Simulation summary

We ran HISS on O-vacancy defect near the interface of an amorphous HfO<sub>2</sub> film on amorphous SiO<sub>2</sub> (2.7 Å into the amorphous HfO2 from interface 1, total charge 0, reaction: the O vacancy + H2 → 2 H on its cations) (remark: one path at one site in one model; an end point may not be fully relaxed; the path dips below its end; not checked against measurements) and found that its energy of reaction (final minus initial state) is -2.81 eV.